Formula, Symmetry, Case, Theory, Remark, Result
Zr₂RuPt₃Si₄, P4̄m2, "Zr-site Nb (Nb_Zr), 1 in 8", HSE03, -, density of states within about 0.4 eV of the Fermi energy 0.248 states/eV per atom
HfNi₂Si₂, P4/nmm, "Hf-site Zr (Zr_Hf), 1 in 8", PBEsol, -, energy of substitution -0.31 eV
Ca₂SiTe₂Se₂, Cmmm, -, mBEEF, -, atomic volume 31.7 Å³/atom
ZrPt₈, I4/mmm, -, r2SCAN, -, heat of formation -0.55 eV/atom
Ba2AlSiP, P21/m, "(010) surface, 4.3 Å film", HSE06, -, ionization energy 2.20 eV
MgV₂O₅, Cmcm, "vanadium-site Cd (Cd_V), 12.5% Cd", mBEEF, -, M_tot per cell 5 μB; maximum site-projected spin moment 1.035 μB
α-FeMoO₄, -, "Fe-site Bi (Bi_Fe) (site 1 of 2), 1 in 4", r2SCAN, -, energy of substitution 2.53 eV
MnFeAl2, -, "(110) film, about 8 Å thick, with Ti for the outermost Al", PBEsol, -, density of states within about 0.2 eV of the Fermi energy 1.084 states/eV per atom; spin polarization near EF -29.33 %; maximum site-projected spin moment 2.420 μB
BePbSb₂, I4̄2d, -, HSE06, doubtful: it includes the strain energy of another functional's geometry, heat of formation 0.06 eV/atom
B5As3Sb2, C2, "(100) surface, 3.9 Å film", LDA, doubtful: it includes the strain energy of another functional's geometry, surface energy per unit area 1.69 J/m^2
Sc₄TiSb₅, -, "thin (001)-oriented layer, about 14 Å thick ({100} on the underlying cubic axes), with Y for the outermost Sc", PBEsol, -, average nearest-neighbor distance 2.839 Å; thickness excluding van der Waals radii 12.04 Å; nearest-neighbour distance from a substitution site to the rest of the slab 2.894 Å
Ti₂CrRh, P4/mmm, -, LDA, -, lowest optical phonon frequency at Γ (imaginary shown as negative) 164.6 cm-1
M-type LuTaO4, C2/c, "Te substituting for Ta, 1 in 4", r2SCAN, -, theoretical gap between the highest occupied and lowest unoccupied levels 0.591 eV
cubic Hf₃N₄, I4̄3d, "Hf-site Co (Co_Hf), 1 in 12", PBEsol, doubtful, M_tot per cell 0.178 μB; maximum site-projected spin moment 0.072 μB
Fe₃Ni₂Pt₄, Imm2, -, PET-OMat-S (machine-learned potential), -, atomic volume 13.5 Å³/atom
La₂ZnGe, Fm3̄m, "neutral La vacancy defect (Vac_La), 32-atom cell, from the pure elements", vdW-DF2, doubtful: it includes the strain energy of another functional's geometry, formation energy 0.59 eV